- intermediate minimum along the reaction coordinate for Ta–O scission by HF in the water-solvated Ta2O5 model cluster TaO(OH)2-OTaO(OH)2, no further explicit waters, etchant at 1 mol/L, a path on which the metal first binds the new group; at this point: with the bond whole and a new group other than water on the metal: ωB97M-V/SMD//B3LYP-D4 Wiberg bond index of the Ta–O bond to the leaving group 0.87, IAO atomic charge at the Ta centre 2.13 e, IAO partial charge of the leaving oxygen atom -0.81 e, WBI of the newly formed Ta–F bond 0.67
- TaO(OH)2-OTaO(OH)2 cluster model of Ta2O5 at the second transition state of tantalum–oxygen bond scission by HF2⁻ in aqueous medium, 3 further explicit waters, etchant at 1 mol/L, a path on which the metal first binds the new group; at this point: H transfer: ωB97M-V/SMD//B3LYP-D4 Wiberg bond index of the Ta–O bond to the leaving group 0.65, IAO atomic charge at the Ta centre 2.02 e, IAO partial charge of the leaving oxygen atom -0.85 e